Simulation summary

Si9O16(OH)4 in C2; r2SCAN+rVV10; net magnetic moment: 0.0 μB/atom